BaSrPb2Sb2O (space group Imm2) by LDA (remark: doubtful: the cell and its end members may not have kept one structure) => formation energy referenced to the I4mm phases of BaSr3Sb2O and BaPb3Sb2O -42.88 meV atom⁻¹